## Cs₂LaBiS₄ [P2/m, monoclinic]
r2SCAN+D4 results
orientationally averaged effective hole mass (harmonic average): 0.628 m0